DFT results

PBEsol on r2SCAN geometries gives Ag migration by the vacancy mechanism in Ni3Si [Pm-3m] (on Ni's site, paired with a vacancy of Ni) (remark: not checked against measurements) a solute-vacancy binding energy (positive if they attract) of 0.34 eV.